{"formula": "a shorted capacitor of polar (Pca21) Hf0.5Zr0.5O2 (001) on Ti-ended TiN(111) and under Ta-ended TaN(111)", "case": "8 cation planes thick, ordered alloy, rock-salt TiN and rock-salt TaN strained to fit the film, abrupt single-domain model, polarization counted from cubic fluorite, polarized toward the top interface", "xc": "PBEsol on r2SCAN+rVV10 geometries", "remark": "not checked against measurements", "E_z in the film (+z along the out-of-plane polarization) [MV/cm]": 4.0}
{"formula": "a shorted capacitor of polar (Pca21) Hf0.5Zr0.5O2 (001) between Si-ended CoSi2(001) electrodes", "case": "8 cation planes thick, ordered alloy, fluorite-type CoSi2 strained to fit the film, abrupt single-domain model, polarization counted from cubic fluorite, with 1 O added for each outermost cation at its top interface, polarized away from the top interface", "xc": "TASK on r2SCAN+rVV10 geometries", "remark": "not checked against measurements; the electrode is strained by up to 5.1%", "E_z in the film (+z along the out-of-plane polarization) [MV/cm]": 0.8}
{"formula": "TiN/o-Hf0.5Zr0.5O2/TiN stack in short circuit ((001)-oriented Pca2_1 film, Ti-terminated (111) electrodes)", "case": "8 cation planes thick, ordered alloy, rock-salt TiN strained to the film, abrupt single-domain model, polarization relative to cubic fluorite, Ru in place of the metal of the electrode's first plane at the top interface, polarized away from the top interface", "xc": "r2SCAN+rVV10", "remark": "not checked against measurements; the film became distorted at an interface", "E_z in the film (+z along the out-of-plane polarization) [MV/cm]": -5.6}
{"formula": "polar Pca2_1 Hf0.5Zr0.5O2(001) slab between the (110) faces of two tungsten electrodes shorted together", "case": "8 cation layers thick, ordered alloy, bcc W strained to match the film, abrupt interfaces, single domain, polarization relative to cubic fluorite, 1/6 extra O per outermost cation at the top interface, P pointing toward that interface", "xc": "LDA on r2SCAN+rVV10 geometries", "remark": "not checked against measurements", "E_z in the film (+z along the out-of-plane polarization) [MV/cm]": 2.3}